Ga2AlInSb4 (Pmm2), +3% uniaxial strain along [010]
functional: DFT (PBE)
cell volume per atom: 32.2 Å3/atom

PdPtSe4 (P21/c, no. 14), under 1 GPa pressure
functional: rev-vdW-DF2
cell volume per atom: 20.9 Å3/atom

ZrHf2Ba3O9 (P-3m1, no. 164)
functional: MACE-MPA-0 (machine-learned potential)
cell volume per atom: 15.1 Å3/atom

La2PtO4 (I4/mmm), at 2 GPa
functional: MACE-MPA-0 (machine-learned potential)
cell volume per atom: 15.3 Å3/atom